DFT results

- Be5Au4Pd (P4/mmm): linear response in r2SCAN dimensionless e-ph coupling constant 0.69
- ZnSiF6 (R-3): r²SCAN magnetization M 0.0 μB/atom
- NiMgO3 (R-3), wavelength: 193: HSE06 with independent particles linear absorption coefficient at a wavelength of 193 nm from HSE06 hybrid-functional bands 105.50 per μm, ε∞ (HSE06-IPA) 6.11, Abbe value based on the HSE06 electronic structure 7.4
- O2NbF6 (Immm), (100)-oriented surface: r2SCAN+rVV10 (remark: perhaps lowered by a distortion) surface energy γ 0.1 J m⁻²
- SiBCP (P3m1), (11-20)-oriented surface: r²SCAN IP 5.5 eV
- ordered In0.75Al0.25As (P-43m): r2SCAN+rVV10 ρ_calc 5.23 g/cm³, formation energy with respect to competing phases 8 meV/atom, atomization energy per atom 3.41 eV per atom
- SnInThSb (P21/m): r²SCAN magnetization M 0.0 μB/atom
- Na4LiAgAl2F12 (R3): r²SCAN max. k_t² 19.6 %, largest d33 over all crystal orientations 25.8 pC/N, e33,max 1.44 C/m², maximum effective transverse piezoelectric coefficient e31,f 0.59 C/m², piezoelectric voltage coefficient g33 along the direction of its maximum 164.2 mV m/N, maximum energy harvesting figure of merit e31,f²/ε 2.3 GPa